Computed values

The W-vacancy pair (WHf–VHf) in hafnium zirconate (space group No. 7) (polar orthorhombic phase, Hf and Zr in alternate (001) planes, charge -3, spin 1/2, about C1 symmetry, nucleus: Zr with 7 O at 2.03 to 2.26 Å, 3.42 Å from the atom with the most spin) was studied in DD-PBE0 on HSE06 geometries, where its N↑ − N↓ in the atom's Voronoi cell equals 0.008 electrons. Within r2SCAN on HSE06 geometries, a substitutional Ti impurity (TiC) in cubic diamond (carbon) (charge +1, spin 1/2, about C1 symmetry, nucleus: C with 4 C at 1.53 to 1.55 Å, 3.63 Å from the atom with the most spin) is found to have a N↑ − N↓ in the atom's Voronoi cell of 0.012 electrons. The Ca-Si pair (CaZr–SiZr) in monoclinic zirconium oxide (charge -1, spin 1/2, about C1 symmetry, nucleus: Si with 4 O at 1.62 to 1.69 Å, part of the defect, 3.0 Å from the atom with the most spin) was studied in hybrid DFT (HSE06) (remark: this charge is never the stable one), where its N↑ − N↓ in the atom's Voronoi cell equals -0.004 electrons, its PAW-sphere s spin population of the atom equals -0.001 electrons, its site-projected net spin of p character (PAW sphere) equals -0.003 electrons and its d-orbital spin population in the atom's PAW sphere equals 0.001 electrons. Within hybrid DFT (HSE06), the As-H pair (As_Ga–H_i) in gallium(III) arsenide (charge 0, spin 1/2, about C3v symmetry, nucleus: Ga with 4 As at 2.44 to 2.46 Å and 1 H at 2.62 Å, 2.46 Å from the atom with the most spin, mean of 3 alike) (remark: this charge is never the stable one) is found to have a N↑ − N↓ in the atom's Voronoi cell of 0.003 electrons, a PAW-sphere s spin population of the atom of -0.002 electrons, a site-projected net spin of p character (PAW sphere) of -0.003 electrons and a d-orbital spin population in the atom's PAW sphere of 0.004 electrons. A Ti dopant on a Hf site (TiHf) in polar orthorhombic hafnium dioxide (space group No. 29) (charge -2, spin 1, about C1 symmetry, nucleus: Ti with 7 O at 2.15 to 2.40 Å, part of the defect and with the most spin) was studied in DD-PBE0 on HSE06 geometries (remark: the electron may be partly the host's own), where its N↑ − N↓ in the atom's Voronoi cell equals 1.641 electrons. Ta on Ti's site in rutile TiO2 (space group P42/mnm) (charge 0, spin 1/2, about C2v symmetry, nucleus: Ti with 6 O at 1.93 to 2.00 Å, 3.56 Å from the atom with the most spin, mean of 2 alike) was studied in r2SCAN on HSE06 geometries (remark: the defect's images may have set the spin's place), where its N↑ − N↓ in the atom's Voronoi cell equals 0.025 electrons. The Al-Mg pair (AlSi–MgSi) in 4H-carborundum (4H polytype, charge -1, spin 1, on the hexagonal site of Si and the quasi-cubic site of Si, about Cs symmetry, nucleus: Si with 4 C at 1.85 to 1.89 Å, 3.84 Å from the atom with the most spin, mean of 2 alike) was studied in PBEsol on HSE06 geometries, where its N↑ − N↓ in the atom's Voronoi cell equals 0.009 electrons. Within PBEsol on HSE06 geometries, a Re dopant on a Si site (ReSi) in β-trisilicon tetranitride (charge +1, spin 1, about Cs symmetry, nucleus: Si with 4 N at 1.71 to 1.76 Å, 2.93 Å from the atom with the most spin) is found to have a N↑ − N↓ in the atom's Voronoi cell of 0.013 electrons. Within DD-PBE0 on HSE06 geometries, a Zn dopant on a La site (ZnLa) in hexagonal lanthanum(III) oxide (charge -2, spin 1/2, about Cs symmetry, nucleus: La with 7 O at 2.38 to 2.82 Å, 3.73 Å from the atom with the most spin, mean of 3 alike) (remark: this charge is never the stable one) is found to have a N↑ − N↓ in the atom's Voronoi cell of 0.036 electrons. Within DD-PBE0 on HSE06 geometries, a Cd dopant on an Al site (CdAl) in alpha-aluminium oxide (charge 0, spin 1/2, about C1 symmetry, nucleus: Cd with 6 O at 2.03 to 2.23 Å, part of the defect, 2.18 Å from the atom with the most spin) is found to have a N↑ − N↓ in the atom's Voronoi cell of 0.137 electrons. Within DD-PBE0 on HSE06 geometries, a Zn dopant on a Sn site (ZnSn) in rutile stannic oxide (charge +1, spin 3/2, about Cs symmetry, nucleus: Sn with 6 O at 2.02 to 2.18 Å, 3.7 Å from the atom with the most spin, mean of 2 alike) (remark: a lower, rearranged state exists) is found to have a N↑ − N↓ in the atom's Voronoi cell of -0.007 electrons. Ag on Si's site in zinc-blende SiGe (space group F-43m) (an ordered alloy, charge 0, spin 1/2, about Cs symmetry, nucleus: Ge with 3 Si at 2.36 to 2.38 Å and 1 Ag at 2.47 Å, 4.09 Å from the atom with the most spin) was studied in PBEsol on HSE06 geometries (remark: not the lowest state that a search found; not HSE06's ground state; may be spin-contaminated; sensitive to the k-mesh), where its N↑ − N↓ in the atom's Voronoi cell equals 0.055 electrons.